Simulation summary

MnAu$_{2}$Sn$_{6}$(001) surface (space group Immm, orthorhombic), 14.3 Å film / PBEsol / calculated bandgap 0.00 eV
Hf$_{4}$BiAsP$_{2}$(11$\bar{2}$0) surface (space group P$\bar{6}$m2, hexagonal), 9.3 Å film / PBEsol / calculated bandgap 0.00 eV
Bi$_{2}$O$_{2}$ClBr (space group P4mm, tetragonal), nanosheet, 1 layer / WC / calculated bandgap 2.49 eV
W$_{6}$Mo (space group I4/mmm, tetragonal) / PBEsol / calculated bandgap 0.00 eV